Simulation summary

## Ag3AsS4 [I-42m], (100) surface, 14.1 Å film
DFT (LDA) results
E_vac − E_CBM: 5.0 eV